Simulation summary

When an O atom (bonded to H and C; donating an H bond to F, donating an H bond to O) of intact adsorbed hexafluoroacetylacetone (enol) on fluorinated m-HfO₂(1̄11) slab with 18.3 F atoms per nm² of surface (adsorbate coverage of 0.76 per nm²) is calculated with PBEsol ΔSCF on r2SCAN+rVV10 geometries (remark: not checked against measurements; the surface is metastable, as it has a lower form; a bond of the surface opens), the core-level O 1s binding-energy shift (relative to O bonded to H and C in gaseous Hhfac) is 0.07 eV.
We ran transition-state theory on HSE06-D3(BJ)//r2SCAN+rVV10 with a ωB97M-V cluster correction on the etch step (*O)3SiCl + HF(g) + H2O(g) → (*O)3SiF + HCl(g) + H2O(g) (HF replacing Cl, with H2O as the proton's relay) on α-cristobalite SiO2(101) with 4.9 single silanols per nm² (1.63 nm² cell) (remark: r2SCAN+rVV10 missed its lab check on barriers) and found that its log10 of the rate constant in s⁻¹ for passage from the adsorbed state through the TS at 25 °C is -6.9, its log10 of the rate constant in s⁻¹ for passage from the adsorbed state through the TS at 250 °C is 0.8 and its log10 of the rate constant in s⁻¹ for passage from the adsorbed state through the TS at 600 °C is 4.9.
We ran ωB97M-V/SMD//B3LYP-D4 on the breaking of the Si-N bond of the SiN_x model cluster Si(OH)₃-N(SiH₃)₂ by the H₃PO₄/H₃O⁺ pair in water (associative reaction path, 1 M etchant as a preformed complex, 3 added explicit waters) (remark: this method missed its lab check; ωB97M-V's Si-N barriers are far below those from measured etch rates) and found that its ΔE‡_elec(gas) contribution to ΔG‡ (25 °C) is -76.3 kJ/mol, its continuum solvation contribution to the Gibbs energy of activation at 25 °C is 57.8 kJ/mol, its ZPE part of the Gibbs barrier (25 °C) is 10.5 kJ/mol, its thermal enthalpy contribution to ΔG‡ at 25 °C is -1.4 kJ/mol and its −TΔS contribution to ΔG‡ at 25 °C is 59.4 kJ/mol.
When interstitial K in alpha-MoO3 [Pnma] is calculated with r2SCAN+rVV10 (remark: this charge state isn't settled), the K–O nearest-neighbour bond length for charge 0 is 2.27 angstrom.